Simulation summary

With HSE06 hybrid DFT, we obtain for N_P–O_P in zinc blende InP (charge 0, spin 1/2, about Cs symmetry, nucleus: In with 1 N at 2.23 Å and 3 P at 2.58 to 2.59 Å, 3.72 Å from the atom with the most spin) (remark: the isotropic part lacks core polarization) a ¹¹⁵In hyperfine A-tensor eigenvalue with the smallest absolute value of 164 MHz, an intermediate-magnitude principal value of the ¹¹⁵In hyperfine tensor of 166 MHz and a principal ¹¹⁵In hyperfine coupling constant of largest magnitude of 190 MHz.